First-principles data

- In4GaAlN6 (Cm, no. 8): GGA-PBEsol (remark: doubtful) average high-frequency dielectric constant 9.104, static refractive index n(0) averaged over directions 3.017
- Zn4S3Te (P3m1): GGA-PBEsol GH 30.67 GPa, polycrystalline Young's modulus (Hill) 80.02 GPa, elastic stiffness c11 111.9 GPa, elastic stiffness c12 50.01 GPa, elastic stiffness c13 39.63 GPa
- Li2PtSb (F-43m, no. 216): MACE-MPA-0 (machine-learned potential) mean atomic volume 16 Å3/atom
- Ga2AlP3 (100) (I-4m2, no. 119), 7.7 Å thick: GGA-PBEsol EA 4.3 eV
- ZrCuSi2 (P4/nmm, no. 129), neutral Zr monovacancy, supercell size: 32 atoms, reference: pure elements: GGA-PBE (remark: doubtful: it includes the strain energy of another functional's geometry) formation energy 4.4 eV
- InAlSb2 (P-4m2, no. 115), neutral Sb antisite on the In site, supercell size: 32 atoms, reference: pure elements: LDA (remark: doubtful: it includes the strain energy of another functional's geometry) formation energy 1.5 eV
- BaSrRuO4 (100) (I4mm, no. 107), 7.8 Å thick: MACE-MPA-0 (machine-learned potential) γ_surf 0.9 J/m2
- Pd3Ni (001) (C2/c, no. 15), 8.8 Å thick: LDA net spin moment 0.5 μB/atom
- Cd2ZnS2Se (010) (Imm2, no. 44), 12.2 Å thick: HSE06@PBE VBM depth below vacuum 6.4 eV
- Cu2Al3 (P-3m1), (10-10) surface, 10.8 Å film: LDA WF 4.8 eV
- Ni2ZnCu (110) (Fm-3m, no. 225), 4.0 Å thick: WC (remark: doubtful: it includes the strain energy of another functional's geometry) γ_surf 1.9 J/m2
- Mo2SSe3 (P2/m, no. 10): PBE+D3(BJ) E_form -0.8 eV/atom
- TiSe2, nanosheet: GGA-PBE VBM depth below vacuum 6.2 eV
- Co3Zn2O8 (P63mc), neutral Zn-on-Co antisite, 26-atom cell: r2SCANh (remark: doubtful) theoretical maximum gap around the Fermi energy 0.559 eV, theoretical HOMO-LUMO gap 0.559 eV
- Ga2O3, (100) slab, ≈12 Å thick, Ga → Al substitution at the outermost Ga sites: HSE06@PBE theoretical Eg 4.3 eV
- HfSSe (P3m1, no. 156): PBE+D3(BJ) unit-cell edge length a 3.660 Å, c-axis lattice parameter 5.913 Å, crystallographic density Dx 7.009 g/cm3, avg. NN distance rNN 2.583 Å, mean interlayer distance 5.913 Å
- Nb3C2 (P4/mbm): GGA-PBEsol mean density of states in a window of roughly ±0.4 eV centred on EF 0.446 states/eV per atom
- Ge2N2O (Cmc21, no. 36): RPBE theoretical Eg^dir 2.954 eV
- rock-salt MgSe (110) (Fm-3m, no. 225), 3.9 Å thick: PBEsol+D3 EA 3.6 eV
- zinc-blende SiGe: GGA-PBEsol unit-cell edge length a 5.539 Å, crystallographic density Dx 3.936 g/cm3, avg. NN distance rNN 2.399 Å, shortest distance between non-H atoms 2.399 Å
- SnGe3 (P3m1), Bi substituting for Ge (next to 1 Ge and 3 Sn), 1 in 27: PBE+D3(BJ) mean density of states in a window of roughly ±0.4 eV centred on EF 0.159 states/eV per atom
- PtNiGe2 (100) (Pmn21, no. 31), 3.6 Å thick: GGA-PBE γ_surf 0.9 J/m2
- Sr2CaAsBr3 (P4/mmm, no. 123): GGA-PBEsol K0 34 GPa
- In2CO (11-20) (P3m1, no. 156), 7.4 Å thick: revPBE+D3(BJ) VBM depth below vacuum 4.8 eV